CuS<sub>2</sub>O<sub>7</sub> (No. 2), absolute temperature 300 K by DFT (r2SCAN) -> 50% thermal conductivity accumulation frequency 47 cm-1, 90% thermal conductivity accumulation frequency 218 cm-1